Crystal; Case; Method; Remark; Result
freestanding AlN thin film with (101̄0) orientation and 6 cation layers derived from the wurtzite structure (P63mc); 3×2 cell, bare, 1 Y_Al per 92 Å² cell, dopants in the second cation layer; PBEsol on r2SCAN+rVV10 geometries; not checked against measurements; "solution energy (taking up rock-salt YN and giving off wurtzite AlN) 1.653 eV per Y; change in vacuum-level offset upon doping (face nearer the dopants minus far face) -0.23 eV"
a free-standing (010) film of 6 cation layers cut from polar orthorhombic (Pca21) HfO2; polar axis c, 2×1 cell, bare, doped with 2 Y for Hf and 1 O vacancy per 53 Å² cell, dopants in the outermost cation layer at the face with the higher vacuum level before doping; one-shot HSE06 on r2SCAN+rVV10 orbitals and geometries; not checked against measurements; solution energy E_sol with respect to C-type Y₂O₃ and monoclinic HfO₂ -0.037 eV per Y